Simulation summary

PBE0-D3(BJ)/SMD//B3LYP-D4 with 12 explicit outer waters predicts that the loss of H⁺ and H<sub>2</sub>O from the neutral complex [Si(C<sub>3</sub>H<sub>2</sub>O<sub>4</sub>)(C<sub>3</sub>H<sub>3</sub>O<sub>4</sub>)(OH)(H<sub>2</sub>O)<sub>2</sub>] to form [Si(C<sub>3</sub>H<sub>2</sub>O<sub>4</sub>)<sub>2</sub>(OH)(H<sub>2</sub>O)]⁻ in water (ligand, in any protonation state: malonate) (remark: the same calculation in ωB97M-V/SMD missed its lab check; the method's mean absolute error on like measurements is 2.2 log units) has a pKa (25 °C) of -4.7.

ωB97M-V/SMD//B3LYP-D4 with no outer waters and a literature proton hydration energy predicts that the aqueous equilibrium [Ag(HSO4)(H2O)3] ⇌ [Ag(SO4)(H2O)3]⁻ + H⁺ (ligand, in any protonation state: sulfate) (remark: this method missed its lab check; the method's mean absolute error on like measurements is 4.1 log units; a structure keeps a stray imaginary mode) has a pKa (25 °C) of 0.5 and a standard Gibbs energy of reaction (Δ<sub>r</sub>G°) at 25 °C of 2.8 kJ/mol.

r2SCAN-D4/SMD//B3LYP-D4 with 12 explicit outer waters predicts that the acid–base equilibrium [Cu(NH<sub>3</sub>)(H<sub>2</sub>O)<sub>4</sub>]²⁺ ⇌ H⁺ + [Cu(NH<sub>3</sub>)(OH)(H<sub>2</sub>O)<sub>3</sub>]⁺ in aqueous medium (remark: the same calculation in ωB97M-V/SMD missed its lab check; the method's mean absolute error on like measurements is 2.6 log units; a structure keeps a stray imaginary mode) has a pKa (25 °C) of 3.3.

ωB97M-V/C-PCM//B3LYP-D4 with no outer waters and a literature proton hydration energy predicts that the aqueous-phase conversion of [MgCl(H<sub>2</sub>O)<sub>5</sub>]⁺ to [MgCl(OH)(H<sub>2</sub>O)<sub>4</sub>] with release of H⁺ (remark: the same calculation in ωB97M-V/SMD missed its lab check) has a pKa (25 °C) of 12.6.

PBE0-D3(BJ)/SMD//B3LYP-D4 with 12 explicit outer waters predicts that the aqueous equilibrium [Ga(C2H3N3)(H2O)5]³⁺ ⇌ [Ga(C2H3N3)(OH)(H2O)4]²⁺ + H⁺ (ligand, in any protonation state: 1,2,4-triazole) (remark: the same calculation in ωB97M-V/SMD missed its lab check; the method's mean absolute error on like measurements is 2.2 log units) has a pKa (25 °C) of 3.8.

PBE0-D3(BJ)/SMD//B3LYP-D4 with 12 explicit outer waters gives the reaction [MoO<sub>2</sub>(C<sub>6</sub>H<sub>6</sub>O<sub>7</sub>)(OH)]⁻(aq) ⇌ [MoO<sub>2</sub>(C<sub>6</sub>H<sub>5</sub>O<sub>7</sub>)(OH)]²⁻(aq) + H⁺(aq) (ligand, in any protonation state: citrate) (remark: the same calculation in ωB97M-V/SMD missed its lab check; the method's mean absolute error on like measurements is 2.2 log units) a pKa (25 °C) of 4.0.

LC-ωPBE-D3(BJ)/SMD//B3LYP-D4 with no outer waters and a literature proton hydration energy gives the aqueous equilibrium [Y(OH)3(H2O)4] ⇌ [Y(OH)4(H2O)2]⁻ + H2O + H⁺ (remark: the same calculation in ωB97M-V/SMD missed its lab check; the method's mean absolute error on like measurements is 4.1 log units) a pKa (25 °C) of 13.0.

ωB97M-V/SMD//B3LYP-D4 with 12 explicit outer waters predicts that the reaction [Y(NH<sub>3</sub>)(H<sub>2</sub>O)<sub>7</sub>]³⁺ ⇌ [Y(NH<sub>3</sub>)(OH)(H<sub>2</sub>O)<sub>6</sub>]²⁺ + H⁺ in aqueous solution (remark: this method missed its lab check; the method's mean absolute error on like measurements is 1.6 log units) has a pKa (25 °C) of 6.4 and a standard Gibbs energy of reaction (Δ<sub>r</sub>G°) at 25 °C of 36.6 kJ/mol.